First-principles data

Formula  Symmetry  Method  Result
Y$_2$ScPdGa$_3$Ge$_2$  Amm2, orthorhombic  DFT-r2SCAN  unscreened Drude plasma energy 3.27 eV; lowest unscreened intraband plasma energy over electric-field directions 3.08 eV; energy of the lowest plasmon mode 14.79 eV; solar-weighted absorptance of an optically thick sample 46 %; daylight transmittance of a 10 nm film 21 %; spectral width of the hyperbolic regime 0.00 eV
La2Pt2Au3  C2/m  DFT-r2SCAN  unscreened Drude plasma energy 3.77 eV; lowest unscreened intraband plasma energy over electric-field directions 3.11 eV; energy of the lowest plasmon mode 11.42 eV; solar-weighted absorptance of an optically thick sample 47 %; daylight transmittance of a 10 nm film 31 %; spectral width of the hyperbolic regime 0.00 eV
HfMoFe$_4$  F$\bar{4}$3m, cubic  DFT-r2SCAN  unscreened Drude plasma energy 3.11 eV; energy of the lowest plasmon mode 9.20 eV; localized surface plasmon resonance quality factor −ε$_1$/ε$_2$ at 633 nm 0.07; solar-weighted absorptance of an optically thick sample 38 %; daylight transmittance of a 10 nm film 15 %; mean imaginary dielectric constant ε₂ due to interband transitions at wavelengths of 800 to 2500 nm 48
CaRh$_4$Ge$_6$  I$\bar{4}$2m, tetragonal  DFT-r2SCAN  unscreened Drude plasma energy 2.92 eV; lowest unscreened intraband plasma energy over electric-field directions 1.43 eV; energy of the lowest plasmon mode 17.82 eV; solar-weighted absorptance of an optically thick sample 52 %; daylight transmittance of a 10 nm film 20 %; spectral width of the hyperbolic regime 0.00 eV